{"formula": "tetragonal SrBa3I8", "sg": "I4/mmm, no. 139", "xc": "r2SCAN", "volume per atom [Å³/atom]": 46.9}